## Mo1 S1 Se1 in P-6m2, #187, -0.5% uniaxial strain along [11-20]
PBE+D3(BJ) results
remark: doubtful
average electron effective mass: 0.66 mₑ

## Pb6SeTe5 in C2/m, +1.2% biaxial strain in the (100) plane
GLLB-SC results
average electron effective mass: 0.17 mₑ

## HZO (HfZrO4) in I41/a, #88, +1.5% uniaxial strain along [001]
r2SCAN meta-GGA results
average electron effective mass: 0.94 mₑ

## Mg2GeSiN4 in Pc
DFT-LDA results
average electron effective mass: 0.32 mₑ

## Al4 As1 P2 Sb1 in Cm, #8
DFT-LDA results
remark: doubtful
average electron effective mass: 0.32 mₑ

## Al3 As2 P1 in Cmc21, #36, +3% uniaxial strain along [010], other dimensions held
DFT (PBEsol) results
average electron effective mass: 0.32 mₑ

## WO3 in Cmcm, +3.6% uniaxial strain along [001]
TPSS results
average electron effective mass: 0.31 mₑ
lab value: unstrained WO3 (P21/c): electron mass 0.9 m_e (298 K, approximate value)

## Se1 Te2 Zn3 in P63mc, #186
DFT (PBE) results
average electron effective mass: 0.08 mₑ